Simulation summary

formula, symmetry, theory, remark, alloy formation enthalpy from the Cmmm parent compounds Y4BSe3 and Y4BS3 [meV atom⁻¹]
Y4BSe2S, Cmmm, WC, doubtful: it includes the strain energy of another functional's geometry, 45.55